(110) rs-MgO/rs-BeO SL, 3 and 1 cation planes in turn, stress-free, space group Pm, pseudocubic axes a ≤ b by PBEsol on r2SCAN+rVV10 geometries (remark: not checked against measurements) => average BEC of Mg along a 1.97 e, average Born effective charge of Mg along the b axis 1.97 e, mean magnesium Born dynamical charge along c 2.00 e, average BEC of Be along a 1.84 e, average Born effective charge of Be along the b axis 1.84 e, mean beryllium Born dynamical charge along c 1.70 e
Al3O3N glass, one He atom, single-cell bottleneck in a ring containing 5 aluminum, 1 nitrogen and 4 oxygen atoms, center-to-nearest-atom distance 1.67 Å in the pristine glass, closest approach 2.00 Å between He and O by rev-vdW-DF2 on r2SCAN+rVV10 geometries (remark: not checked against measurements; a learned potential made the glass) => percolation barrier for permeation through the glass, measured from the free gas 1.78 eV, migration energy Em (deepest site to the peak of the lowest-barrier path across the glass) 1.64 eV
reaction MoHCp2* → MoH(Cp)* + (Cp)* on Mo(111) by RPBE//rev-vdW-DF2 (remark: the barrier may be too low, as DFT didn't follow the whole path; the barrier may be far too high, as the path may not begin at the reactant's lowest pose) => ETS − EIS, with the adsorbed reactant as initial state 0.99 eV
amorphous multicomponent oxide with In, Ga and Zn cations in a mole ratio of 10:1:1, O atom (bonded to 4 In; 3.01 Å from the defect) at an O vacancy (charge +2; the missing O was bonded to 3 In; nearest metals In at 1.7 Å, In at 2.3 Å, In at 2.4 Å, In at 3.1 Å and In at 3.3 Å) by r²SCAN (remark: not checked against measurements; a learned potential made the glass; includes a lasting rearrangement of the glass; without the cell's charged background, about 0.2 eV higher per unit of positive charge; with the core hole its sign may differ) => O 1s BE shift (initial state only) vs. mean O BE of the defect-free film 0.74 eV, initial-state oxygen 1s core-electron binding energy minus that of the same atom without the defect -0.29 eV
TiO2 (rutile), I-4 structure, (001) layer retaining 50% of its full misfit strain on SnO2 by GGA-PBEsol (remark: not checked against measurements) => E(strained) − E(stress-free) 21.5 meV per formula unit, average in-plane stress σ_avg (> 0 for tension) 5.4 GPa, misfit strain um (biaxial, um > 0 for tension) 1.91 %
gas-phase ion-pair formation e⁻ + ZnCl(iPr-amd) → Zn(iPr-amd)⁺ + Cl⁻ + e⁻, iPr-amd: N,N'-diisopropylacetamidinato by r2SCAN-D4//ωB97X-D3(BJ) (remark: not checked against measurements) => thermodynamic threshold (T = 0 K) 7.54 eV
gas-phase dissociative electron attachment e⁻ + InMe2(vinyl) → InMe2 + C2H3⁻ by r2SCAN-D4//ωB97X-D3(BJ) (remark: not checked against measurements) => thermodynamic threshold (T = 0 K) 2.30 eV
3C-SiC (space group F-43m) doped with 1.5×10²¹ cm⁻³ Ge occupying 3.12% of the C sites, periodically repeated neutral dopants, lattice constants fixed at the undoped r2SCAN values, no SOC by r²SCAN (remark: not checked against measurements; the valence band edge is ill-defined) => calculated mean energy of the in-gap dopant band (VBM = 0) 0.31 eV, calculated onset of the in-gap impurity band (VBM set to zero) 0.14 eV, calculated highest energy of the in-gap dopant band relative to the VB edge 0.50 eV, filling fraction of the dopant-induced band in the gap 100 %, in-gap IB weight on Ge 24 %, weight on the first coordination shell of Ge of the impurity band (IB) within the bandgap 17 %
a-Ta2O5 with a surface OH coverage of 4.7 per nm², tetrakis(dimethylamido)hafnium adsorbed on a full inhibitor layer of (dimethylamino)trimethylsilane (bound by SiMe3(NMe2) + H* → SiC3H9* + C2H7N; 3.9 per nm²), simulation cell cross-section 1.27 nm² by r2SCAN+rVV10 (remark: one patch of a glass that a learned potential made; the slab has a lower form) => d_min(H_molecule–H_inhibitor) 2.29 Å, z(Hf, precursor) − z(top heavy atom, undisturbed layer) 2.2 Å, q_Bader of the adsorbed molecule 0.01 e
Si-terminated HfSi(210) (unit cell with b < c < a) with an adsorbed layer of CHC, cell cross-section 1.07 nm^2 by rev-vdW-DF2 => Φ(θ = 6.5 nm⁻²) 4.17 eV, mean atoms-in-molecules (Bader) net charge per adsorbate at 6.5 per square nanometre -1.63 e, Φ(θ = 7.5 nm⁻²) 4.23 eV, mean atoms-in-molecules (Bader) net charge per adsorbate at 7.5 per square nanometre -1.59 e, Φ(θ = 8.4 nm⁻²) 4.00 eV, mean atoms-in-molecules (Bader) net charge per adsorbate at 8.4 per square nanometre -1.36 e
lanthanum-doped wurtzite GaN (8.33% of cation sites), (0001) layer biaxially strained by +3%, one Ga44La4N48 quasirandom cell, no configurational averaging by LDA (remark: not checked against measurements) => static k value perpendicular to the c-axis at fixed strain 12.47, static relative permittivity εr along c at constant strain 13.19
AlMe3 adsorbed on fluorinated β-Ga2O3(010), with 2.9 terminal F and 8.7 bridging F per nm², coverage 0.73 × 10¹⁴ cm⁻², molecular state by ωB97M-V//r2SCAN+rVV10 (remark: not checked against measurements; partly dissociated, with a bond stretched by over 18%; the surface is metastable, as it has a lower form; at best metastable, as a reacted form is lower in r2SCAN+rVV10) => adsorption energy relative to half a TMA dimer in the gas phase -1.62 eV
Rh (space group Fm-3m), interstitial O by LAK + defect scattering theory => residual resistivity increase per at.% of defects, dilute limit 3.36 μΩ cm per at.%
bilayer 3R-MoS2 with stacking sequence AbA-BcB from bottom to top, sites labeled bottom to top, uppercase for anions, carriers induced equally by top and bottom gates, Fermi-Dirac occupations at 300 K, frozen geometry, potential in the vacuum above minus that below, each extrapolated to midway between the highest and lowest atoms by rev-vdW-DF2 (remark: the same calculation in r2SCAN+rVV10 missed its lab check) => step in electrostatic potential with 3×10¹³ free holes per cm² -47.2 mV, step in electrostatic potential with 1×10¹³ free holes per cm² -57.1 mV, step in electrostatic potential with 0.3×10¹³ free holes per cm² -61.0 mV, potential step ΔV at zero doping -62.9 mV, Δφ (0.3×10¹³ electrons/cm²) -55.6 mV, Δφ (1×10¹³ electrons/cm²) -42.9 mV
amorphous InGaZnO4 of low density (4.75 g/cm³), O atom (bonded to 1 In, 1 Ga and 2 Zn; 2.98 Å from the defect) at an O vacancy holding two H (charge 0; as two H on metals; the missing O was bonded to 1 Ga and 2 Zn; nearest metals Ga at 1.8 Å, Zn at 2.0 Å, Zn at 2.8 Å, In at 2.9 Å and Ga at 3.7 Å) by LAK on r2SCAN geometries (remark: such values missed their lab check; a learned potential made the glass) => oxygen-17 quadrupolar coupling C_Q 1.28 MHz
C54 TiSi2 (space group Fddd), B on Si's site next to a vacancy of Si, in the lowest form on its migration path by RPBE (remark: a rival form or path lies close; not checked against measurements) => P_min, lowest principal value of the elastic dipole tensor Pij (P > 0 for expansion) -7.1 eV, intermediate eigenvalue of the elastic dipole tensor (positive for lattice expansion) -6.9 eV, largest principal value of the elastic dipole tensor (positive for lattice expansion) -0.6 eV
Ru/Cu(2 ML)/Ir(111) (single adatom, pseudomorphic film) by RPBE (remark: not checked against measurements; the adatom is metastable, as it's lower once it enters or rearranges the surface; it's partly embedded in the top layer; the added element's arrangement is assumed) => hopping barrier along the easiest diffusion direction 0.084 eV, activation energy for adatom exchange with a surface atom 0.252 eV
gas-phase dissociation SnCl4(OMe2)⁻ (in loosely held pieces) → SnCl4⁻ + Me2O by ωB97M-V//ωB97X-D3(BJ) (remark: not checked against measurements) => ΔE_diss(0 K) 0.25 eV
a-Al2O3 with an areal fluorine density of 7.2×10¹⁴ cm⁻², reaction Al(C2H5)3* → Al vacancy + Al(C2H5)3(g) at a top Al atom (originally bonded to 2 O and 2 F), 1.11 nm^2 surface supercell by HSE06-D3(BJ)//r2SCAN+rVV10 (remark: not checked against measurements; a state may be metastable; one patch of a glass that a learned potential made; the surface is metastable, as it has a lower form) => energy required for desorption of the etch product 1.63 eV
gas-phase reaction ScCl2(NHMe) → ScCl2 + NHMe by ωB97M(2)//PBE0-D3(BJ) (remark: not checked against measurements) => BDE_298 398.3 kJ/mol
coincidence interface of Al3Sc(111) with Ti(0001), 1:4 surface unit cells, twist angle 0°, in-plane strain in Ti of -1.6% and -1.6% by r²SCAN (remark: this method missed its lab check; an idealized interface) => Wad 3.39 J/m^2
two-atom system of uncharged V and Ga in free space, lowest-energy electronic solution found by scalar-relativistic r2SCAN => highest occupied molecular orbital energy at a separation of 0.6 Å -2.83 eV, highest occupied molecular orbital energy at a separation of 0.7 Å -3.39 eV, highest occupied molecular orbital energy at a separation of 0.8 Å -3.34 eV, highest occupied molecular orbital energy at a separation of 0.9 Å -3.56 eV, highest occupied molecular orbital energy at a separation of 1 Å -3.88 eV, highest occupied molecular orbital energy at a separation of 1.1 Å -3.86 eV
bare AlN(10-10), ordered monolayer of the thiol C12H26S (R-SH → RS* + H*, R = dodecyl, H* on a surface anion), 4.32 molecules per nm², 2 per cell by optB88-vdW on rev-vdW-DF2 geometries (remark: not checked against measurements) => per-molecule reaction energy ΔEr (from the uncoated surface and gaseous reactant, ΔEr < 0 favorable) -4.36 eV
bare RuAl(110), W atom (bonded to 6 F, and to Ru of the surface) of intact adsorbed WF6, coverage 1.00 per nm² by r2SCAN ΔSCF on r2SCAN+rVV10 geometries (remark: not checked against measurements; partly dissociated, with a bond stretched by over 18%; at best metastable, as a reacted form is lower; less sure for a transition metal in a compound) => ΔBE(W 4f7/2) vs. W bonded to 6 F in gas-phase WF6, after adding the work function Φ of the adsorbate-free surface -7.12 eV, initial-state W 4f7/2 CLS vs W bonded to 6 F in WF6(g), after adding Φ of the adsorbate-free surface -2.89 eV, core-hole screening part of ΔEB(W 4f7/2) relative to W coordinated by 6 F in WF6(g), with the adsorbate-free work function Φ added -4.23 eV
gas-phase dissociative ionization e⁻ + AlMe2Ph → AlMePh + CH3⁺ + 2 e⁻ by r2SCAN-D4//ωB97X-D3(BJ) (remark: not checked against measurements) => thermodynamic threshold (T = 0 K) 13.45 eV
an O vacancy in a stack of amorphous Al2O3 between Ru(0001) electrodes, 5.5 Å from the electrode's outer plane at interface 2, in the amorphous Al2O3, at a site bonded to 3 Al, 10.5×10¹³ per cm² by HSE (remark: one site in one model; includes a wider rearrangement of the stack; run without spin; not checked against measurements) => defect formation energy, EF set by the metal electrode, μ from the total energy of the O2 molecule 4.78 eV, ΔE_scav for O from this site to an interstitial position in the bulk-like part of the electrode (< 0 favourable) 5.88 eV, segregation energy of this site's O to the nearer interface (negative = segregation favored) 1.79 eV
(110)-oriented silicon terminated with one hydrogen per topmost surface atom, reaction Si-H* + SiH3Cl → Si-SiH2Cl* + H2, at a gas pressure of 10 Pa, in a 1.25 nm² simulation cell by transition-state theory on optB88-vdW//r2SCAN+rVV10 (remark: r2SCAN+rVV10 missed its lab check on sticking probabilities; with estimated vibrations) => log10 of the forward rate constant from the adsorbed state (s⁻¹) at 250 °C -9.4
monoclinic hafnium dioxide, native hafnium interstitial (Hf_i), charge +3, spin 1/2, about C1 symmetry, nucleus: Hf with 7 O at 2.02 to 2.38 Å and 1 Hf at 2.56 Å, part of the defect and with the most spin by r2SCAN on HSE06 geometries => N↑ − N↓ in the atom's Voronoi cell 0.347 electrons
tantalum metal (Ta) (space group Im-3m), Ga replacing Ta at the peak of the γ-surface path for a 1/2[1-11] displacement on (110) by r²SCAN => Bader charge of Ga at the site nearest the fault plane -0.80 e, d_min(Ga–X) at the site nearest the fault plane, X = any neighboring atom 2.794 Å, net atomic charge of Ga from Bader analysis, far from the fault -0.77 e, dNN(Ga) far from the fault 2.874 Å, relaxation volume far from the fault -2.6 Å3
fluorinated wurtzite ZnO (10-10) surface with an F coverage of 11.9 nm⁻², reaction ZnCl* + F* + HCl(g) → ZnCl2* + HF(g) at a top Zn atom (originally bonded to 4 F and 1 O), 1.34 nm^2 surface supercell by HSE06-D3(BJ)//r2SCAN+rVV10 (remark: not checked against measurements; a state may be metastable; the surface is metastable, as it has a lower form) => ΔE_rxn for the ligand-uptake step -0.55 eV
In_i in a-SiN:H ([H] = 20 at.%), q = +1, mean over supercells by DD-PBE0 on r2SCAN geometries (remark: not checked against measurements; the glass is a bond-switching model; the guest binds to a flaw of the glass in some cells) => energy barrier to migrate 10 Å from the most stable site 2.36 eV
α-diplatinum silicide, at the r2SCAN equilibrium geometry by HSE06 + Boltzmann transport with a constant relaxation time (remark: the same calculation in r2SCAN missed its lab check on Hall coefficients for a constant mean free path; the mean Hall coefficient's sign depends on the scattering that is assumed; so anisotropic that a polycrystal's value can lie far from the mean) => ordinary RH at 295 K (H ∥ a, low-field limit, negative if electron-like) -0.692 ×10⁻¹⁰ m³/C, initial slope dρ_H/dB of the ordinary Hall resistivity at 295 K for B ∥ c (negative if electron-like) 0.705 ×10⁻¹⁰ m³/C, directionally averaged low-field Hall coefficient R0 at T = 295 K -0.227 ×10⁻¹⁰ m³/C